HSE06 ΔSCF on r2SCAN geometries run on molybdenite (MoS₂) in P6₃/mmc, complex of Nb replacing Mo and O replacing S, 2H polytype, at the measured lattice, charge -1, atom: Mo with 1 O at 2.07 Å and 5 S at 2.39 to 2.41 Å, 2.1 Å from the defect (remark: such values missed their lab check, which had only other elements) finished: Mo 3d core-level shift relative to the perfect crystal = -0.27 eV
PBEsol ΔSCF on r2SCAN geometries run on 2H-WS₂, complex of Mo replacing W and a S vacancy, 2H polytype, at the measured lattice, charge 0, atom: Mo with 5 S at 2.37 to 2.40 Å and 2 W at 3.03 Å, part of the defect (remark: such values missed their lab check, which had only other elements) finished: ΔEB(Mo 3d) relative to Mo_W (q = 0) = -0.10 eV